Q: What does GGA-PBEsol give for the neutral V_Pb defect (site 6 of 6) in triclinic ordered PbSe0.5Te0.5 (P1) (24-atom cell, from the pure elements)?
A: The formation energy is 2.06 eV.

Task: estimate the GGA-PBE result for a neutral O vacancy (site 8 of 8) in SiO2 (P1) (24-atom cell, O-rich).
Answer: formation energy 5.45 eV

Q: What does LDA give for the neutral V_P defect (site 3 of 3) in monoclinic ordered AlP0.75As0.25 (Cm) (32-atom cell, from the pure elements) (remark: doubtful: it includes the strain energy of another functional's geometry)?
A: The formation energy is 4.24 eV.

Q: What does PET-OMat-S (machine-learned potential) give for a neutral Ge vacancy (next to 5 Ge, 3 Hf and 2 Ta) in HfTa2Ge6 (C222) (36-atom cell, from the pure elements)?
A: The formation energy is 1.46 eV.

Q: What does LDA give for the neutral Cu_i defect in rhombohedral InScO3 (R32) (40-atom cell, from the pure elements) (remark: doubtful: it includes the strain energy of another functional's geometry)?
A: The formation energy is 3.51 eV.

Task: estimate the PET-OMat-S (machine-learned potential) result for the neutral Li_Mn defect in orthorhombic MnLi2Cl4 (Fmmm) (28-atom cell, from the pure elements).
Answer: formation energy -1.21 eV

Q: What does GGA-PBEsol give for the neutral V_In defect in zinc-blende InAs (32-atom cell, In-rich) (remark: doubtful: it includes the strain energy of another functional's geometry)?
A: The formation energy is 3.80 eV.

Q: What does r²SCAN give for the neutral V_Zr defect in cubic Zr3N4 (I-43d) (28-atom cell, N-rich) (remark: doubtful: it includes the strain energy of another functional's geometry)?
A: The formation energy is 8.17 eV.

Q: What does optB86b-vdW give for the neutral V_Sb defect (next to 3 S and 3 Te) in a sheet of SnSb2S2Te2 (under -0.5% of biaxial strain in its plane, 28-atom cell, from the pure elements) (remark: doubtful: it includes the strain energy of another functional's geometry)?
A: The formation energy is 1.08 eV.

Q: What does SevenNet-0 (machine-learned potential) give for a neutral As vacancy in Al2PAs (R3m) (under +1.2% of biaxial strain in the (0001) plane ({111} on the underlying cubic axes), 52-atom cell, from the pure elements)?
A: The formation energy is 3.43 eV.

Task: estimate the GGA-PBEsol result for the neutral O_i defect in cubic ordered Al0.75Ga0.25N (Pm-3m) (32-atom cell, from the pure elements).
Answer: formation energy 1.66 eV

Task: estimate the LDA result for the neutral V_Ga defect (site 2 of 2) in rhombohedral ordered In0.4Ga0.4Al0.2N (R3m) (40-atom cell, from the pure elements).
Answer: formation energy 5.06 eV